[r2SCAN with HSE06 band edges] Hf2MgO5 (Cmcm, orthorhombic), Vac(O) defect, 8f (0, 0.05, 0.11) (remark: further charges may be stable): number of unpaired electrons in the +2 charge state = 0.00, number of unpaired electrons in the +1 charge state = 1, number of unpaired electrons in the 0 charge state = 0.00, number of unpaired electrons in the -1 charge state = 1, number of unpaired electrons in the -2 charge state = 2
[r2SCAN with HSE06 band edges] Al3CuAs2Se2 (P-4m2, tetragonal), Se(As) defect, optimal growth conditions for forming the defect (remark: further charges may be stable): midgap formation energy = 0.76 eV
[r2SCAN with HSE06 band edges] BaAu2P4 (Fddd), Se on P's site (remark: further charges may be stable): number of unpaired electrons in the +1 charge state = 0.00, number of unpaired electrons in the 0 charge state = 1
[r²SCAN] Ti2Lu2O7(1 1 0) surface (C2/m, monoclinic), O termination above O and Lu, from the bulk band edges: ionization potential = 7.42 eV
[r2SCAN+rVV10 with HSE06 band edges] perovskite BaZrS3 (Pnma), V on Zr's site, in the growth that favours it most: midgap formation energy = 0.86 eV
[r²SCAN] GaAs, nearest-neighbor N(As)–S(As) pair: binding energy of the complex ((N(As)-S(As)) (q = +1) from N(As) (q = 0) + S(As) (q = +1), isolated defects minus complex) = 0.00 eV
[DD-RSH-CAM] orthorhombic SiAs2 (Pbam), Ge on As's site, site 4h at 0.1 0.61 0.5 (remark: further charges may be stable): ε(0/-) − E_v = 0.61 eV, E_c − ε(0/-) = 0.92 eV
[r2SCAN with HSE06 band edges] scheelite NbLaO4, Cl(O) defect (remark: further charges may be stable): number of unpaired electrons in the +1 charge state = 0.00, number of unpaired electrons in the 0 charge state = 1
[r2SCAN with HSE06 band edges] double perovskite TaScBa2O6, Sc(Ta) defect (remark: further charges may be stable): number of unpaired electrons in the 0 charge state = 0.00, number of unpaired electrons in the -1 charge state = 1, number of unpaired electrons in the -2 charge state = 0.00
[HSE] ordered crystalline ZnGaInO4, interstitial lanthanum diffusion, q=+3 (remark: In r2SCAN another form that isn't compact lies up to 0.5 eV below the one that the barrier counts from): [0 1 0] migration barrier = 2.18 eV
[r2SCAN with HSE06 band edges] Rh2BaGe4S6 (Pbca, orthorhombic), Vac(Ge) defect, Wyckoff position 8c at (0.08, 0.62, 0.92), growth conditions giving the defect its lowest formation energy (remark: further charges may be stable): midgap formation energy = 1.46 eV
[r2SCAN with HSE06 band edges] Ge2ON2 (Cmc2_1, orthorhombic), Vac(O) defect: number of unpaired electrons in the +2 charge state = 0.00, number of unpaired electrons in the 0 charge state = 0.00, number of unpaired electrons in the -1 charge state = 1
[r2SCAN with HSE06 band edges] CuZn2InSe4 (I-42m), Cr on Zn's site: E_ZPL (electron capture, initial charge +1) = 0.85 eV, d_FC (electron capture, initial charge state +1) = 0.16 eV, ⟨ħω⟩ (e⁻ capture, initial q = +1) = 21 meV, lower-bound estimate of the Huang–Rhys parameter S for electron trapping in charge state +1 = 7.5, classical barrier for electron capture by multiphonon emission at a center of charge +1 = 0.75 eV, vertical emission energy for radiative electron capture by the +1 state = 0.69 eV
[HSE] HfSiO4 (I4_1/amd, tetragonal), nearest-neighbor Si(Hf)–Vac(Hf) pair (remark: the host may rearrange around Si_Hf–v_Hf(+3); the host may rearrange around Si_Hf–v_Hf(+2)): ε(3+/2+) − E_v = 0.42 eV, E_c − ε(3+/2+) = 6.82 eV
[r2SCAN with HSE06 band edges] AlNaSiO4 (Pca2_1, orthorhombic), F(O) defect, on the 4a site, fractional coordinates -0.01, 0.62, 0.71 (remark: further charges may be stable): zero-phonon transition energy for hole capture by the q = -1 defect = 4.97 eV, lattice reorganization energy λ (h⁺ capture, initial q = -1) = 2.69 eV, mean phonon energy E_ph for capture of a hole by the -1 charge state = 57 meV, classical barrier for nonradiative hole capture in charge state -1 = 0.48 eV, vertical emission energy for radiative hole capture by the -1 state = 2.28 eV, luminescence band width at 300 K for capture of a hole by the defect with charge -1 = 1.03 eV
[r2SCAN with HSE06 band edges] Zr2ON2 (P1, triclinic), Vac(O) defect, on the 1a site, fractional coordinates 0.52, 0.06, 0.84 (remark: further charges may be stable): luminescence band width at 300 K for capture of a hole by the defect with charge +1 = 0.49 eV
[HSE] AlAgSeS(1 0 1) surface (I2_12_12_1, orthorhombic), Ag termination above S, from the bulk band edges: electron affinity χ = 3.71 eV
[r²SCAN] ZnS (F-43m), Sb migration by the interstitial mechanism, zinc-blende, charge -1 (remark: In r2SCAN a form with the displaced host atom further from the guest, or the host further rearranged, lies up to 0.2 eV below the lowest compact form): three-dimensional migration energy = 0.47 eV
[r²SCAN] beta-Ga2O3 (C2/m), Ca on Ga's site next to a vacancy of Ga (remark: Ca_Ga–v_Ga(-3) may not be converged; Ca_Ga–v_Ga can rearrange into a lower defect): metastable ε(2-/3-) − E_v = 1.49 eV
[r²SCAN] Cs3PuO4(OH)2·3H2O(1 1 -1) surface (C2/c, monoclinic), H termination above 2 Cs: calculated E_g(surface) = 2.22 eV
[r²SCAN] CdNi2Pr2(1 1 0) surface (P4/mbm, tetragonal), half a plane of Cd termination above Pr: surface energy per unit area = 1.16 J/m2
[HSE] BiCa2O4(1 1 1) surface (Fd-3m, cubic), 2.5 O (out of 4 O) termination above 3 Ca, from the bulk band edges: ionization potential = 6.52 eV
[HSE] MoCaO4(0 0 1) surface (C2/m, monoclinic), O termination above Mo, from the bulk band edges: ionization potential = 8.98 eV
[r2SCAN with HSE06 band edges] TaAlO4 (Pbcn, orthorhombic), H(i) defect, optimal growth conditions for forming the defect (remark: further charges may be stable): ΔE_f(q = +1) with the Fermi energy at the VBM = -2.42 eV, ΔE_f(q = 0) with the Fermi energy at the VBM = 2.04 eV, ΔE_f(q = -1) with the Fermi energy at the VBM = 7.33 eV
[r2SCAN+rVV10 with HSE06 band edges] gold niobium telluride Au3NbTe4 (P-43m, no. 215), Dy substituting for Au, in the growth environment that most promotes this defect: ΔE_f(q = +2) with the Fermi energy at the VBM = 1.73 eV, ΔE_f(q = +1) with the Fermi energy at the VBM = 1.96 eV, ΔE_f(q = 0) with the Fermi energy at the VBM = 2.76 eV, ΔE_f(q = -2) with the Fermi energy at the VBM = 5.96 eV
[r²SCAN] B1 ThC(1 1 0) surface, ThC termination above ThC: workfunction = 2.26 eV
[r2SCAN with HSE06 band edges] LaY3O6 (C2), Mg on La's site, site 2a at 0 0 0: E_ZPL (electron capture, initial charge 0) = 4.05 eV, d_FC (electron capture, initial charge state 0) = 1.05 eV, ⟨ħω⟩ (e⁻ capture, initial q = 0) = 49 meV, lower-bound estimate of the Huang–Rhys parameter S for electron trapping in charge state 0 = 21.3, classical barrier for electron capture by multiphonon emission at a center of charge 0 = 2.14 eV, vertical emission energy for radiative electron capture by the 0 state = 3.00 eV
[r²SCAN] Pd2Mg5(10-10) surface (P6_3/mmc, hexagonal), half a plane of Mg termination above Mg: surface energy per unit area = 0.99 J/m2
[r²SCAN] K2NaCoC6N6(0 0 1) surface (P2_1/c, monoclinic), N termination above K and C: filled surface-state level above E_v = 0.26 eV, isotropic surface stress f (tensile positive) = 0.0 N/m
[r2SCAN+U] Mn3Sr4O10(0 0 1) surface (Cmce, orthorhombic), half a plane of O termination above SrMnO2, from the bulk band edges: electron affinity χ = 3.82 eV
[HSE] SrMnSe2O8(10-14) surface (R-3, rhombohedral), O termination above O and O, from the bulk band edges: ionization potential = 7.89 eV
[HSE] LaSAt (R-3m, rhombohedral): calculated single-layer band gap = 3.36 eV